| formula | space group | case | theory | remark | result |
|---|---|---|---|---|---|
| alpha-quartz SiO2 | P3221 | Ga replacing Si adjacent to C replacing Si, charge -1, C1 symmetry, local vibrational mode: the 2nd highest of 5, in a phonon gap | PBEsol at r²SCAN's lattice | its lab check passed, but had no case like this | harmonic wavenumber 957 1/cm |
| diamond cubic Si | Fd-3m | B on Si's site next to interstitial Na, charge 0, C3v symmetry, local vibrational mode: the highest of 2 | HSE06 at r²SCAN's lattice | - | harmonic frequency calculated in the 64-atom host supercell with one k-point 698 1/cm |